We ran r²SCAN molecular dynamics on the O primary knock-on atom (PKA) in HfO2 (baddeleyite-type monoclinic phase with a < b < c and β = 99°, 192-atom cell, T = 0 K, primary knock-on atom bonded to 4 Hf, launched ~3° off [010] and 48° from head-on with a bonded neighbour, aimed to miss the O atom 2.7 Å ahead by 0.4 Å) (remark: this method missed its lab check in oxides; may be off, as a trajectory didn't conserve energy well) and found that its displacement threshold energy Ed for creating a stable defect of any kind is 23.7 eV and its minimum recoil energy to create a vacancy–interstitial pair of either the recoiling atom or another atom is 23.7 eV.